Simulation summary

| Compound | System | Method | Remark | Result |
|---|---|---|---|---|
| Mo(CH3)Cl3* dissociation into MoCl3* and CH3* on Mo(110) | - | harmonic transition-state theory on rev-vdW-DF2 | this method missed its lab check on barriers; further bonds break past the saddle | log10 of the backward rate constant in site⁻¹ s⁻¹ at 300 °C and unit coverages 13.1 |
| amorphous In-Ga-O with In:Ga = 2:1 | In atom (with a share of the trapped electrons; neighbours O at 2.19, 2.25, 2.27, 2.31 and 2.34 Å; nearest metal In at 2.97 Å; 4.12 Å from the defect) at interstitial H (charge -1; as a hydroxyl; nearest metals In at 2.4 Å, In at 2.6 Å, In at 2.7 Å, In at 2.8 Å and Ga at 3.1 Å) | r2SCAN | such values missed their lab check, which had only other elements; a learned potential made the glass; metals trap two of the electrons, and in HSE06 such forms are almost never as stable as charge +1; the sign means little, as η is near 1 | quadrupole coupling constant C_Q of ¹¹⁵In 155 MHz; quadrupolar asymmetry 0.78 |
| Si(111), with one H on each top Si atom | etch step (*Si)2SiBr2 + Br(g) → (*Si)SiBr3 + *Si• (Br• breaking the Si-Si back bond; once the site has reacted with 1 HBr), 1.15 nm² cell | HSE06-D3(BJ)//r²SCAN+rVV10 with a ωB97M-V cluster correction | not checked against measurements; without the halogen atom's spin-orbit coupling | adsorption energy of the unreacted molecule (negative = exothermic) -0.29 eV |
| formation of CH* and an adsorbed oxygen atom from HCO* on silicon-terminated C49-type TiSi2(021) (Miller indices for a < c < b) | - | RPBE//rev-vdW-DF2 | not checked against measurements | reaction energy with each species adsorbed separately -1.72 eV |